{"compound": "Pb on GaAs(110)", "method": "r2SCAN meta-GGA", "γ_int [J/m2]": 0.674}
{"compound": "MoSi2/InAlP2 (110) contact", "method": "r2SCAN meta-GGA", "γ_int [J/m2]": 1.87}